Calculated properties

Q: What does PBEsol give for the (100) face of tetragonal AgCu₃ (P4/nmm) (6.8 Å thin film)?
A: The E_vac − E_F is 4.36 eV.

Q: What does HSE06 give for the (010) face of orthorhombic Y₂Rh₂Zn (Immm) (8.7 Å thin film)?
A: The E_vac − E_F is 3.33 eV.

Q: What does PBEsol give for the (100) face of orthorhombic Co₃Ni (Pmmn) (7.9 Å thin film)?
A: The E_vac − E_F is 5.18 eV.

Task: estimate the r2SCAN result for the (112̄0) face of rhombohedral Sc₂SbTe (R3m) (6.0 Å thin film).
Answer: E_vac − E_F 3.85 eV

Task: estimate the HSE06 result for the (110) surface of ScAg8Zn2 (C2/m) (4.0 Å film).
Answer: E_vac − E_F 4.23 eV

Q: What does r2SCAN give for the (100) face of orthorhombic ZrPdSn (Pnma) (13.0 Å thin film)?
A: The E_vac − E_F is 4.38 eV.

Task: estimate the PBEsol result for the (111) face of cubic IrRh₃ (Pm3̄m) (6.6 Å thin film).
Answer: E_vac − E_F 5.27 eV

Task: estimate the r²SCAN+SOC result for the (110) face of cubic Sc₂RuIr (Fm3̄m) (6.7 Å thin film).
Answer: E_vac − E_F 4.31 eV